First-principles data

* α-cristobalite SiO2(101) with a single-silanol density of 4.9 nm⁻², band of the O-H stretch of hydrogen-bonded OH bonded to Si (one mode per cell) at the reacting site before the step Hf-O-H* + Hf(NMe2)4 → Hf-O-Hf(NMe2)3* + HNMe2 (earlier: HfCl4 binds at O-H and loses Cl as HCl, then H2O replaces the grafted group's Cl with OH, releasing HCl (three times)), in-plane cell area of 1.6 nm²: r2SCAN+rVV10 (remark: such values missed their lab check in r2SCAN+rVV10) harmonic wavenumber 3357 cm-1, harmonic wavenumber with D in place of H 2453 cm-1